We ran r2SCAN+rVV10 on cubic NbRuSb (110) on trigonal B₂O₃ (011̄1) and found that its ideal work of separation is 0.469 J/m², its shortest nearest-neighbor distance across the interface is 2.17 Å and its interfacial dipole is -0.466 eV.
We ran r2SCAN+rVV10 on trigonal Ge₂As₂Te₅ (0001) on rhombohedral TlErS₂ (0001) and found that its ideal work of separation is 0.247 J/m², its shortest nearest-neighbor distance across the interface is 3.72 Å and its interfacial dipole is 0.134 eV.
When a bilayer with PtTeSe on top of WSe₂ is calculated with r2SCAN+rVV10 with HSE06 band edges, the CBO (PtTeSe − WSe₂) is -0.918 eV.
When an AlP/AlAs₁₋ₓPₓ (x = 0.375) heterostructure on AlP(110) is calculated with HSE06 + spin-orbit coupling, the CBO (AlAs₀.₆₂₅P₀.₃₇₅ − AlP) is 0.00238 eV, the VBO (AlP − AlAs₀.₆₂₅P₀.₃₇₅) is -0.539 eV, the theoretical band gap E_g of AlP is 2.25 eV and the theoretical band gap E_g of AlAs₀.₆₂₅P₀.₃₇₅ is 1.71 eV.